Calculated properties

At the r2SCAN-D4//ωB97X-D3(BJ) level, the gas-phase dissociative ionization e⁻ + Y(iPr-fmd) → Y⁺ + iPr-fmd + 2 e⁻ (iPr-fmd: N,N'-diisopropylformamidinato) (remark: not checked against measurements; a ground state's spin is unsure) shows a 0 K thermochemical threshold energy of 10.48 eV.

According to PW6B95-D3(BJ)//ωB97X-D3(BJ), the silyl-transfer reaction GeH4 + Si2H6 → GeH3SiH3 + SiH4 in the gas phase (remark: not checked against measurements) has an enthalpy change from reactants to products at 298 K of -13.5 kJ mol⁻¹.

According to RPBE on rescaled rev-vdW-DF2 geometries, Al in place of one Si atom 2.1 Å below the Sc-terminated ScSi(010) surface (axes c < a < b) (remark: the same calculation in rev-vdW-DF2 missed its lab check on pure metals; run without spin, though it may be magnetic; reference state: run without spin, though it may be magnetic) has a segregation energy E_seg with respect to the same type of site at a depth of 5.4 Å (negative if this site is favoured) of -0.10 eV.

According to LC-ωPBE-D3(BJ)/SMD//B3LYP-D4, the wet-etch step in which aqueous H3O⁺ hydrolyzes the Si-C bond of a Si(OH)3-CH2SiH3 cluster representing SiC or SiCO (3 further explicit waters, etchant at 1 mol/L, dissociative path) (remark: this method missed its lab check; probably too high, as the hydronium must stay beside the bond) has a ΔG(separated reactants → reactant complex) at 25 °C of 29.7 kJ mol⁻¹, a Gibbs free energy of the first transition state (H transfer) relative to the separated reactants at 25 °C of 165.8 kJ mol⁻¹, an IM1 Gibbs energy minus the sum of the isolated reactant Gibbs energies (bond unbroken, T = 25 °C) of 147.6 kJ mol⁻¹, a G_rel(TS2) at 25 °C (Si–C bond rupture and H transfer, separated reactants = 0) of 157.7 kJ mol⁻¹, a ΔG(separated reactants → intermediate 2) at 25 °C (bond cleavage with no replacement) of 144.3 kJ mol⁻¹ and a Gibbs energy of the third intermediate relative to the separated reactants (with the bond broken and nothing in its place, 25 °C) of 126.6 kJ/mol.

At the HSE06 level, the Al_Si–V_Si center in diamond cubic Si (net spin 1 μB at charge 0 and 2 μB at charge -1) (remark: the spin is unsure; such energies were too low in their lab check) shows a classical (Franck-Condon) emission energy for radiative electron capture at charge 0 of 0.65 eV, a vertical optical ionization energy, electron to the conduction band, initial charge state -1 of 0.78 eV, a photon energy of vertical emission on hole capture at charge -1, if radiative of 0.36 eV and a vertical optical ionization energy, hole to the valence band, initial charge state 0 of 0.49 eV.

According to r2SCAN-D4/SMD//B3LYP-D4 with no outer waters, the aqueous conversion of [Ni(C6H4O2)(H2O)4] (octahedral, triplet, ligand bound by 2 phenolic O) to [Ni(C6H4O2)(H2O)3] (square pyramidal, triplet, ligand bound by 2 phenolic O) (balanced by liquid water; ligand, in any protonation state: catecholate) (remark: not checked against measurements; a structure keeps a stray imaginary mode) has a ΔG° at 25 °C of 15.9 kJ mol⁻¹.

At the scalar-relativistic r2SCAN level, a single gas-phase pair of neutral Ge and I atoms (lowest electronic state found) shows a highest occupied molecular orbital (HOMO) energy at r = 0.3 Å of -2.45 eV, a highest occupied molecular orbital (HOMO) energy at r = 0.35 Å of -1.64 eV, a highest occupied molecular orbital (HOMO) energy at r = 0.4 Å of -1.03 eV, a highest occupied molecular orbital (HOMO) energy at r = 0.45 Å of -2.95 eV, a highest occupied molecular orbital (HOMO) energy at r = 0.5 Å of -3.85 eV and a highest occupied molecular orbital (HOMO) energy at r = 0.6 Å of -3.08 eV.

According to r²SCAN, one impact of a neutral 14.3 eV Xe atom on adsorbate-free Pt(111) (incident at 45° from the normal, on a line that passes 1.37 Å from Pt at the top and 0.74 Å from Pt at the top, slab at 0 K, at the moment of the greatest force on the projectile) (remark: not checked against measurements; one trajectory, not a mean) has a potential energy V (zero for the slab at rest with the projectile far away) of 5.10 eV.

At the r2SCAN+rVV10 level, the reaction H* + H* → H2(g) (recombinative desorption) at the two atoms of one dimer (Si-H and Si-H) on hydrogen-terminated Si(001)-2×1 surface with one germanium atom on the nearest equivalent top-layer site that is not bonded to the reacting site (2.36 nm² cell) (remark: this method missed its lab check on barriers) shows an energy barrier of 2.68 eV and an activation energy of the reverse reaction starting from the adsorbed products of 0.51 eV.

At the ωB97X-D3(BJ) level, gaseous Sn(OH)⁻ (triplet, anion of: hydroxotin) shows an ω_1 (harmonic, 3 modes in ascending order) of 471 cm-1, an ω_2 (harmonic, 3 modes in ascending order) of 704 cm-1 and an ω_3 (harmonic, 3 modes in ascending order) of 3892 cm-1.

According to rev-vdW-DF2, P adatom layer on the Si-terminated (112) face of tetragonal-phase MoSi2 (1.24 nm² cell) (remark: not checked against measurements) has a mean formation energy per adsorbate at 0.8 per nm², against PH3(g) and H2(g) of -1.13 eV, a mean formation energy per adsorbate at 2.4 per nm², against PH3(g) and H2(g) of -1.16 eV and a mean formation energy per adsorbate at 4.8 per nm², against PH3(g) and H2(g) of -0.91 eV.

At the r²SCAN level, a Zn atom (bonded to 4 O; 3.34 Å from the defect) at interstitial H (charge -1; as H on metal; nearest metals Ga at 1.6 Å, Zn at 2.4 Å, Ga at 3.0 Å, Ga at 3.2 Å and Zn at 3.3 Å) in Ga-Zn-O in the amorphous phase (Ga:Zn at. ratio 1:1) (remark: not checked against measurements; a learned potential made the glass; usually not the lowest form at this charge; without the cell's charged background, about 0.2 eV higher per unit of positive charge; with the core hole its sign may differ) shows a Zn 1s binding energy shift in the initial-state approximation, relative to the Zn mean in the pristine film of -0.49 eV and an initial-state zinc 1s core-electron binding energy minus that of the same atom without the defect of -0.02 eV.

At the r²SCAN level, interstitial F in alpha-quartz SiO2 (P3221) (charge +1) (remark: metastable, as the same atoms form a lower defect; a lower, rearranged state exists) shows a net Bader charge of one oxygen atom located 1.5 Å from the centre of the defect of -0.81 e, a net Bader charge of one oxygen atom located 2.4 Å from the centre of the defect of -1.57 e, a Si Bader charge (mean of 2 atoms, 2.6 Å from defect centre) of 3.21 e, an O Bader charge (mean of 2 atoms, 2.6 Å from defect centre) of -1.60 e, a net Bader charge of one silicon atom located 2.7 Å from the centre of the defect of 3.23 e and an O Bader charge (mean of 2 atoms, 2.8 Å from defect centre) of -1.61 e.

At the scalar-relativistic r2SCAN level, an isolated pair of neutral He and Nb atoms (lowest electronic state found, positive if the Nb end is positive) shows an electric dipole moment at an internuclear distance of 0.7 Å of 1.26 D, an electric dipole moment at an internuclear distance of 0.8 Å of 1.31 D, an electric dipole moment at an internuclear distance of 0.9 Å of 1.25 D, an electric dipole moment at an internuclear distance of 1 Å of 1.10 D, an electric dipole moment at an internuclear distance of 1.1 Å of 0.91 D and an electric dipole moment at an internuclear distance of 1.2 Å of 0.69 D.

At the B2GP-PLYP-D3(BJ)//ωB97X-D3(BJ) level, the gas-phase dissociative ionization e⁻ + ZnMe(OSiMe3) → Zn(OSiMe3)⁺ (rearranged) + CH3 + 2 e⁻ (remark: not checked against measurements) shows a 0 K thermochemical threshold energy of 9.24 eV.

According to PBEsol, Ir2P (Fm-3m) (r2SCAN structure) (remark: the lattice has imaginary phonons at 295 K in one or more functionals) has a specific Sharvin conductance, (001) plane of 0.798 ×10¹⁵ S/m², a specific Sharvin conductance, (110) plane of 0.822 ×10¹⁵ S/m² and a specific Sharvin conductance, (111) plane of 0.842 ×10¹⁵ S/m².

According to HSE06 on r2SCAN+rVV10 geometries, wurtzite-type ZnO containing In at 4.17% of cation sites and charge-balancing cation vacancies at 2.08% of cation sites (stress-free, one quasi-random Zn45In2O48 cell, lowest unconstrained path found for polarization reversal in 48 formula units) has a theoretical band gap Eg (at the transition state) of 2.38 eV.

At the transition-state theory on ωB97M(2)//PBE0-D3(BJ) with Lindemann falloff level, the gas-phase reaction cyclo[C(CH3)(SiI3)CHCHCHCH] → cyclo[C(CH2)CHCHCHCH] + SiHI3 (remark: the same calculation in ωB97M-V missed its lab check on main-group rates) shows a log10 of the rate coefficient in s⁻¹ at 300 °C with N2 as bath gas at 100 Pa of -17.1.

According to r2SCAN+rVV10, one triplet O2 molecule in a-SiO2 with OH:Si = 1:6 (Si36O75H6 cell) (at one cell's bottleneck, in a ring of 7 Si and 7 O atoms, centred 2.12 Å from the nearest atom of the undisturbed glass, closest contact O to H 2.20 Å, at the transition state) (remark: the glass is a bond-switching model; the search can miss sites where the gas takes an electron or reacts) has a net molecular charge (Bader) of -0.06 e, a spin moment on the molecule normalized to the free-molecule value of 0.98, a molecular bond length d of 1.230 Å, a Δr_max of the host atoms of 0.39 Å and a host strain energy of 0.35 eV.

According to transition-state theory on RPBE//r2SCAN+rVV10, the reaction In (adatom) + Al (top layer) → In (top layer) + Al (adatom) (an adatom's exchange into the top layer) on clean AlN(10-10) surface (1.23 nm² cell) (remark: not checked against measurements) has a log10(k/s⁻¹) at 1100 °C of 2.7, a log10(k/s⁻¹) at 1350 °C of 4.3 and a log10(k/s⁻¹) at 1600 °C of 5.4.

According to HSE06 on r2SCAN+rVV10 geometries, m-ZrO2 (space group P21/c) with substitutional La at 6.25% and Gd at 6.25% of cation sites plus charge-compensating vacancies at 3.12% of O sites (stress-free, one quasi-random Zr28La2Gd2O62 cell) (remark: not checked against measurements; 4f levels left out) has a theoretical band gap Eg (counting any defect levels) of 5.32 eV.

According to rev-vdW-DF2 on r2SCAN+rVV10 geometries, an isolated Sb atom on suspended graphene with a 555-777 reconstructed double vacancy (remark: not checked against measurements; assumes that the spin changes freely) has an energy barrier for passing through the monolayer from the landing site of 5.94 eV.

At the PBEsol level, wurtzite AlN with Si on 6.25% of the cation sites and compensating vacancies on 2.08% of the cation sites ((0001) film at +1% biaxial strain, one quasi-random Al44Si3N48 cell, single domain) (remark: not checked against measurements) shows an elastic stiffness constant C11 of 350 GPa, an elastic stiffness constant C12 of 118 GPa, an elastic stiffness constant C13 of 102 GPa, an elastic stiffness constant C33 of 315 GPa and an elastic stiffness constant C44 of 111 GPa.

According to r2SCAN-D4//ωB97X-D3(BJ), the gas-phase electron-impact dissociative ionization FeH2(CO)2 + e⁻ → CO⁺ + FeH2(CO) + 2e⁻ (remark: not checked against measurements; a ground state's spin is unsure) has a 0 K thermochemical threshold energy of 15.88 eV.

At the LC-ωPBE-D3(BJ)/SMD//B3LYP-D4 level, the formation of AsH2Br and InBrCl2(H2O) from Br2 and InCl2(AsH2)(H2O) in aqueous solution (undissociated molecules at 1 mol/L in pure water, no explicit solvent) (remark: checked against only a few measurements) shows a G(products) − G(reactants) at 25 °C of -194.2 kJ mol⁻¹.

According to PBE0-D3(BJ), gaseous ZrCl(OiPr)3 has a d(Zr-Cl), centre to ligand of 2.398 Å, a d(Zr-O), centre to ligand of 1.906 Å, an IAO net atomic charge on the central zirconium atom of 1.51 e and a QTAIM atomic charge q(Zr) at the central atom of 2.58 e.

At the optB88-vdW//r2SCAN+rVV10 level, the reaction Ru(tmm)(CO)3 → C7H5O3Ru* + H* (by C-H scission; Ru(tmm)(CO)3 = tricarbonyl(trimethylenemethane)ruthenium) on bare Mo(110) (1.12 nm² cell) (remark: not checked against measurements) shows an energy of the adsorbed products relative to the separated reactants of -5.11 eV.

According to rev-vdW-DF2, the reaction MeCpH* → (MeCp)* + H* on Ir(211) (MeCpH: 1-methylcyclopentadiene) (remark: not checked against measurements) has a reaction energy at infinite separation of the adsorbed species of -0.31 eV.

At the LAK on r2SCAN geometries level, a Zn atom (bonded to 4 O at 1.95 to 2.08 Å) in amorphous phase of In-Ga-Zn-O with 1:1:2 cation stoichiometry (defect-free, quenched sample 6) (remark: such values missed their lab check; a learned potential made the glass) shows a ⁶⁷Zn quadrupolar coupling constant C_Q of 17.7 MHz.

At the r²SCAN level, the O-site N dopant in a-InGaZnO4 (at an O site originally bonded to Ga at 1.81 Å, Zn at 2.00 Å, In at 2.10 Å, Fermi level at the conduction band minimum, against ½N2 and ½O2) (remark: a learned potential made the glass; not checked against measurements, and a related check on crystals missed; a single hole may be bound too weakly; one site in one model) shows a defect formation energy, q = 0 of 4.74 eV.

At the HSE06 on r2SCAN geometries level, an O atom (bonded to 4 In at 2.09 to 2.38 Å) in amorphous phase of In-Ga-Zn-O with 10:1:1 cation stoichiometry (defect-free, quenched sample 4) (remark: such values missed their lab check; a learned potential made the glass) shows a ¹⁷O NMR quadrupolar coupling parameter C_Q of -1.46 MHz.

At the PBEsol + defect scattering theory level, Cl substituting for Co in an off-center position in CoSi (P213) (remark: not checked against measurements; only the initial slope, as a whole at.% may add far less; may not be converged with the cell's size) shows a dρ_0/dc (c → 0) of 1990 μΩ cm per at.%.